| crystal | space group | theory | result |
|---|---|---|---|
| SrZn(OH)<sub>4</sub>·H<sub>2</sub>O | No. 2 | DFT (r2SCAN) | d<sub>NN</sub>(O–H) 0.96 Å; d<sub>NN</sub>(Zn–O) 1.93 Å; d<sub>NN</sub>(Sr–O) 2.53 Å |
| Er<sub>2</sub>NiAs<sub>2</sub> | No. 194 | hybrid DFT (HSE06) | ratio of electrical conductivity to relaxation time at room temperature without doping 86 ×10¹⁸ per Ω m s; ratio of electrical conductivity to relaxation time at 600 K without doping 89 ×10¹⁸ per Ω m s; ratio of electrical conductivity to relaxation time at 900 K without doping 93 ×10¹⁸ per Ω m s |